Task: estimate the harmonic transition-state theory on rev-vdW-DF2 result for the reaction CH2CHCHCH2O* + O* → CH2CHCHCHO* + OH* on Ir(211) (remark: this method missed its lab check on barriers).
Answer: log10 of the forward rate constant in s⁻¹ (200 °C, per site at unit coverages) -9.6, log10 of the forward rate constant in s⁻¹ (300 °C, per site at unit coverages) -5.7, log10 of the forward rate constant in s⁻¹ (400 °C, per site at unit coverages) -2.9 and log10 of the backward rate constant in s⁻¹ (300 °C, per site at unit coverages) -9.6

Task: estimate the PBEsol result for NaTaO3 (perovskite) (epitaxial (001) film, in-plane biaxial strain of -1%, orthorhombic Pnma) (remark: not checked against measurements).
Answer: lowest zone-center optical phonon (20-atom cell, no LO-TO splitting) 53 cm-1 and highest zone-center optical phonon (20-atom cell, no LO-TO splitting) 946 cm-1

Task: estimate the r2SCAN + harmonic transition-state theory result for an N dangling bond (backed by two Si and one Ga) near the interface of Si3N4 on the polar faces of GaN (1.4 Å into the amorphous Si3N4 from interface 1, the Ga face, (0001), of GaN against Si3N4, total charge +1, reaction: N-H + H on an anion → bare N + H2) (remark: one path at one site in one model; only H's modes are counted; no tunnelling; not checked against measurements).
Answer: kinetic isotope effect on the forward rate, hydrogen over deuterium (at 125 °C) 7.6, kinetic isotope effect on the forward rate, hydrogen over deuterium (at 400 °C) 3.1, kinetic isotope effect on the reverse rate, hydrogen over deuterium (at 125 °C) 1.9 and kinetic isotope effect on the reverse rate, hydrogen over deuterium (at 400 °C) 1.8

Task: estimate the PBEsol result for wurtzite-structure GaN with 8.33% of its cation sites occupied by Y ((0001) film, +3% epitaxial strain, one Ga44Y4N48 SQS supercell, single-domain state) (remark: not checked against measurements).
Answer: elastic constant C11 263 GPa, elastic constant C12 91 GPa, elastic constant C13 89 GPa, elastic constant C33 271 GPa and elastic constant C44 88 GPa

Task: estimate the rev-vdW-DF2//r2SCAN+rVV10 result for the reaction H2O(g) → OH* + H* (dissociative adsorption) at neighbouring atoms of two dimers in one row (bare Ge and bare Ge) on clean (001) surface of silicon with 2×1 periodicity (lateral cell area of 2.36 nm²) (remark: r2SCAN+rVV10 missed its lab check on barriers; a state with two lone dangling bonds may have a lower, spin-polarized form; the adsorbed state is at another site).
Answer: activation barrier (from the adsorbed state) 1.02 eV

Task: estimate the optB88-vdW//rev-vdW-DF2 result for the reaction Ni(CH2CHCH2)(Cp)* → Ni(cyclo[CCHCHCHCH])(CH2CHCH2)* + H* on Al/Ni-terminated NiAl(110) precovered with 12.8 Al per nm² (0.94 nm² cell) (remark: the same calculation in rev-vdW-DF2 missed its lab check on clean surfaces' barriers; it binds differently on the clean surface).
Answer: energy of the transition state less that on the clean surface, both relative to the gas 0.07 eV

Q: What does RPBE//rev-vdW-DF2 give for the elementary step Ta(HF)NF(ad) → TaNF(ad) + HF(ad) on ε-TaN(10-11) terminated by N atoms (remark: freeing the products takes more than this barrier; a reactant or product has no intact minimum)?
A: The activation barrier from the adsorbed reactant is 0.15 eV.

Q: What does transition-state theory with Eckart tunneling on ωB97M-V//ωB97X-D3(BJ) give for the gas-phase oxidative-addition pathway from Rh(CH2CHCH2)(CO)2 + H2 to RhH2(CH2CHCH2)(CO)2 (remark: this method missed its lab check on rates; may be far slower at low pressure)?
A: The log10 of the rate constant in cm³ molecule⁻¹ s⁻¹ (100 °C, high-pressure limit) is -18.3, the log10 of the rate constant in cm³ molecule⁻¹ s⁻¹ (200 °C, high-pressure limit) is -16.9, the log10 of the rate constant in cm³ molecule⁻¹ s⁻¹ (300 °C, high-pressure limit) is -16.1 and the log10 of the rate constant in cm³ molecule⁻¹ s⁻¹ (400 °C, high-pressure limit) is -15.4.

Q: What does RPBE give for F in an interstitial site at the Si-terminated CoSi2(111)–Ti(0001) coincidence boundary (one impurity atom per 0.86 nm², near-coincidence match of 7:12 surface cells, in-plane rotation 10.9°, misfit accommodated by straining the titanium -2.2% and -2.2%) (remark: not checked against measurements; an idealized interface, with no sites tried inside the Ti; the partner has distorted; the interface was relaxed in a higher electronic state)?
A: The segregation energy from an interstitial site in bulk CoSi2 (negative if bound) (most stable site) is -3.96 eV.

Q: What does optB88-vdW//rev-vdW-DF2 give for the reaction SiBrCl3* → SiCl3* + Br* on Si-terminated Mo3Si(110) (remark: not checked against measurements; an adsorbed state has a lower form, perhaps behind a barrier)?
A: The reaction energy (each species adsorbed separately) is -1.32 eV.

Q: What does r2SCAN give for a Zn atom (bonded to 4 O; 3.92 Å from the defect) at interstitial H (charge -1; as H on metal; nearest metals Zn at 1.6 Å, In at 1.9 Å, Zn at 2.9 Å, In at 3.1 Å and Ga at 3.2 Å) in amorphous InGaZnO4 generated with a cooling rate of 270 K/ps (remark: such values missed their lab check; a learned potential made the glass; usually not the lowest form at this charge)?
A: The quadrupole coupling C_Q of ⁶⁷Zn is 24.9 MHz and the field-gradient asymmetry η is 0.47.

Task: estimate the r2SCAN result for an O atom (bonded to 3 In and 1 Zn; 3.47 Å from the defect) at interstitial H (charge -1; as H on metal; nearest metals Zn at 1.8 Å, In at 1.8 Å, In at 2.8 Å, Ga at 2.9 Å and In at 3.0 Å) in amorphous phase of In-Ga-Zn-O with 4:1:1 cation stoichiometry (remark: such values missed their lab check; a learned potential made the glass; usually not the lowest form at this charge).
Answer: quadrupole coupling C_Q of ¹⁷O 2.20 MHz and field-gradient asymmetry η 0.48

Q: What does a collision-limit estimate on PBE0-D3(BJ) give for the gas-phase reaction Al(OH) → Al + OH (remark: not checked against measurements)?
A: The log10 of an upper bound on the high-pressure rate constant in s⁻¹ (200 °C) is -42.1, the log10 of an upper bound on the high-pressure rate constant in s⁻¹ (300 °C) is -31.9 and the log10 of an upper bound on the high-pressure rate constant in s⁻¹ (400 °C) is -24.8.

Task: estimate the ωB97M-V//ωB97X-D3(BJ) result for the gas-phase dissociation Mg(thd)2⁻ → Mg(thd) + thd⁻ (thd: 2,2,6,6-tetramethyl-3,5-heptanedionato) (remark: not checked against measurements).
Answer: dissociation energy at 0 K 2.95 eV

Q: What does transition-state theory on HSE06-D3(BJ)//r2SCAN+rVV10 give for the reaction SiHCl3(g) → SiCl3* + H* (dissociative adsorption) at two neighbouring top atoms (bare C and bare C) on 4H-SiC(000-1), otherwise H-terminated (lateral cell area of 0.98 nm²) (remark: r2SCAN+rVV10 missed its lab check on barriers; a barrierless path may exist; a spin crossing wasn't calculated)?
A: The log10 of the rate of crossing the barrier in s⁻¹ (from the gas at 1 Torr, per free site, 1100 °C) is 4.3, the log10 of the rate of crossing the barrier in s⁻¹ (from the gas at 1 Torr, per free site, 1350 °C) is 4.1 and the log10 of the rate of crossing the barrier in s⁻¹ (from the gas at 1 Torr, per free site, 1600 °C) is 4.0.

Task: estimate the r2SCAN on r2SCAN+rVV10 geometries result for the reaction B-O + HCl → B-Cl + H-O of one molecule with one B-O bond in BPSG with an atomic ratio B:P:Si = 3:2:14 (modeled as Si28B6P4O75) (lowest value found among bonds of this type) (remark: the same calculation in r2SCAN+rVV10 missed its lab check on reaction energies; the glass is a bond-switching model; the attacked bond doesn't fully break).
Answer: reaction energy (from the free gas and the empty glass, negative if favourable) -0.21 eV

Task: estimate the RPBE result for the Σ13 (111) twist grain boundary in fcc Cu (remark: not checked against measurements).
Answer: work of separation 1.91 J/m²

Task: estimate the r2SCAN+rVV10 result for tetragonal (P42/nmc) HfO2 with La on 6.25% of the cation sites and compensating vacancies on 1.56% of the O sites (clamped to the polar phase's (111) plane at -3% biaxial strain, in its own lowest orientation, one quasi-random Hf30La2O63 cell) (remark: the tetragonal cell is distorted, and is tetragonal only on average).
Answer: mean Born effective charge of La 4.21 e, mean Born effective charge of Hf 5.23 e and mean Born effective charge of O -2.63 e

Q: What does r2SCAN+SOC + Boltzmann transport with a constant mean free path give for AlCY3 (Pm-3m) (structure optimized with r2SCAN) (remark: the same calculation in r2SCAN missed its lab check; its Fermi surface is small, so slight doping could change this greatly)?
A: The ordinary weak-field Hall coefficient at 295 K (negative if electron-like) is -140 ×10⁻¹⁰ m³/C.

Q: What does transition-state theory on optB88-vdW//r2SCAN+rVV10 give for the reaction O-H* + Ru(tmm)(CO)3 → O-Ru(CO)3(tmm·H)* (Ru(tmm)(CO)3 = tricarbonyl(trimethylenemethane)ruthenium) at a full inhibitor layer of bis(dimethylamino)dimethylsilane (bound by SiMe2(NMe2)2 + H* → SiC4H12N* + C2H7N; 1.8 per nm²), less one molecule per cell, on a-Al2O3 slab with 7.2 surface OH per nm² (supercell area 1.11 nm², p_gas = 10 Pa) (remark: not checked against measurements; no saddle was found; one patch of a glass that a learned potential made; the product can fall back, so it assumes a further step that takes 1 s; the products lie above the transition state; the slab has a lower form; with estimated vibrations)?
A: The log10 of the net rate per site in s⁻¹, ignoring competing reactions (150 °C) is -12.0, the log10 of the net rate per site in s⁻¹, ignoring competing reactions (250 °C) is -12.4 and the log10 of the net rate per site in s⁻¹, ignoring competing reactions (350 °C) is -12.7.

Q: What does r2SCAN give for an O atom (bonded to 1 In and 3 Zn; 3.37 Å from the defect) at interstitial H (charge +1; as a hydroxyl; nearest metals Zn at 2.1 Å, Zn at 2.4 Å, In at 2.6 Å, In at 2.7 Å and Zn at 2.7 Å) in amorphous In-Zn-O with In:Zn = 1:3 (remark: such values missed their lab check; a learned potential made the glass; includes a lasting rearrangement of the glass)?
A: The quadrupole coupling C_Q of ¹⁷O is -2.14 MHz and the field-gradient asymmetry η is 0.46.

Q: What does HSE06 (partly with r2SCAN force constants) + T-matrix and Boltzmann transport give for interstitial N in zinc-blende GaAs (F-43m) (charge -1, no free-carrier scattering) (remark: the same calculation in r2SCAN missed its lab check on dopants that give free carriers; the defect's scattering is probably a little low; from a small supercell, whose images affect the defect strongly; rough, as an atom is too loosely held to be harmonic)?
A: The lattice thermal conductivity at 300 K (1e17 defects/cm³) is 46.0 W/(m K), the lattice thermal conductivity at 300 K (1e18 defects/cm³) is 44.5 W/(m K), the lattice thermal conductivity at 300 K (1e19 defects/cm³) is 36.7 W/(m K), the lattice thermal conductivity at 300 K (1e20 defects/cm³) is 20.2 W/(m K) and the lattice thermal conductivity at 300 K (1e21 defects/cm³) is 6.96 W/(m K).

Q: What does CCSD(T)//ωB97X-D3(BJ) give for the gas-phase dissociation GeFI3 → GeI3 + F (remark: not checked against measurements)?
A: The bond dissociation energy at 0 K is 4.86 eV.

Task: estimate the r2SCAN+rVV10 result for Co3Ge surface alloy on Co(0001), confined to the top layer (remark: the added element's arrangement is assumed).
Answer: work function 4.54 eV

Q: What does r2SCAN+rVV10//rev-vdW-DF2 give for the reaction Ti(N(CH3)2)2Cl2* + Al(CH3)2Cl* → Ti(N(CH3)2)2Cl* + Al(CH3)2Cl2* on Al-terminated γ-TiAl(110) (remark: the same calculation in rev-vdW-DF2 missed its lab check; the energy of spin polarization is rev-vdW-DF2's; close to its periodic image, so may depend on the cell's size; the slab's lower magnetic state isn't used; further bonds break past the saddle)?
A: The activation barrier from the separately adsorbed reactants is 0.94 eV.

Q: What does B3LYP-D4/C-PCM with no outer waters give for aqueous [Hf(C6H6O7)(H2O)5]²⁺ (dodecahedral, singlet, ligand bound by 1 alcohol OH and 2 carboxyl O, protonated at carboxyl O and coordinated alcohol O; ligand, in any protonation state: citrate)?
A: The O-H bond length of the most positive H is 0.971 Å, the zero-point energy is 670.2 kJ/mol and the coordination number of Hf is 8.

Q: What does scalar-relativistic r2SCAN give for the Ag–Te pair (neutral atoms, isolated) (spin-polarized (unrestricted), lowest state found)?
A: The expectation value of S² (0.35 Å apart) is 3.76, the expectation value of S² (0.4 Å apart) is 3.76, the expectation value of S² (0.45 Å apart) is 0.76, the expectation value of S² (0.5 Å apart) is 0.75, the expectation value of S² (0.6 Å apart) is 0.75 and the expectation value of S² (0.7 Å apart) is 0.76.

Task: estimate the r2SCAN+rVV10 result for an M-phase (P21/c) Hf0.5Zr0.5O2 (111) film with 5 layers of metal ions and vacuum on both sides (ordering: alternating Hf/Zr planes, surface substitution: O → 2 F, substitutions per face per cell: 2, cell area: 49 Å²) (remark: not checked against measurements).
Answer: spacing between cation layers 1 and 2 (counted from the face with the higher vacuum level) 2.834 Å, spacing between cation layers 2 and 3 (counted from the face with the higher vacuum level) 2.826 Å, spacing between cation layers 3 and 4 (counted from the face with the higher vacuum level) 2.824 Å and spacing between cation layers 4 and 5 (counted from the face with the higher vacuum level) 2.840 Å

Task: estimate the LAK + Landauer transport result for the Cl-substituted Σ5 (210)[001] STGB (Ru site) of CsCl-type RuAl (solute concentration per unit boundary area: 0.84 nm⁻²) (remark: the same calculation in r2SCAN missed its lab check on pure metals' clean boundaries; may not be converged).
Answer: specific resistance added to the clean boundary's 0.28 fΩ m², specific resistance 2.23 fΩ m², mean electron reflection probability 74.8 % and Landauer conductance per area 0.3351 ×10¹⁵ S/m²

Task: estimate the detailed balance with unit sticking on optB88-vdW//rev-vdW-DF2 result for cyclo[C(CH2CH3)(SiH3)CHCHCHCH] adsorbed on Ni/Si-terminated NiSi(111) (remark: the same calculation in rev-vdW-DF2 missed its lab check on binding energies; some starts fell apart, so it may be short-lived).
Answer: log10 of the desorption rate constant in s⁻¹ (200 °C) 1.7, log10 of the desorption rate constant in s⁻¹ (300 °C) 4.8 and log10 of the desorption rate constant in s⁻¹ (400 °C) 7.0

Q: What does rev-vdW-DF2 give for atomic Al adsorbed on Al/Ir-terminated IrAl(110) (remark: this method missed its lab check)?
A: The formation energy (against Al(s)) is -0.88 eV.

Task: estimate the optB88-vdW//rev-vdW-DF2 result for Magnéli phase O13Ti7 (remark: has imaginary modes; open d shells are described poorly without a U; a lower electronic state may exist; only collinear orders in a small cell were searched).
Answer: net magnetic moment per formula unit 1.02 μB and largest atomic moment 0.27 μB